DFT results

Ca₂Ir₃In (#166)
functional: r2SCAN meta-GGA
energy of formation: -0.5 eV per atom

TaNb₂Al (#131)
functional: r2SCAN meta-GGA
energy of formation: -0.2 eV per atom